First-principles data

The (110) surface of HfCu2In (Fm-3m) (6.7 Å film) was studied in r2SCAN meta-GGA, where its work function equals 4.59 eV.
Within EV93, the (001) face of CsIF (I4/mmm) (slab thickness = 10.5 Å) is found to have a work function of 5.78 eV.
A (101) film of Sc2Sb (about 7 Å thick, with Cu for the outermost Sc) was studied in v2-sregTM, where its work function equals 4.34 eV.
The (110) face of ordered CoNiGe0.5Si1.5 (Fmm2) (slab thickness = 4.4 Å) was studied in HISS (remark: doubtful), where its work function equals 4.77 eV.
Within vdW-DF-C09, the (110) face of AlMnSi (I4mm) (slab thickness = 10.6 Å) is found to have a work function of 4.40 eV.
Within r2SCAN meta-GGA, the (100) face of PtCoW2 (I4/mmm) (slab thickness = 9.4 Å) is found to have a work function of 4.57 eV.
Within DFT (PBEsol), the (110) surface of CaSc4Zn5 (P4/mmm) (7.1 Å film) is found to have a work function of 3.76 eV.
Within HSE06 hybrid DFT, the (001) surface of Ba2Mg2ScBi4 (C2/m) (21.6 Å film) is found to have a work function of 2.73 eV.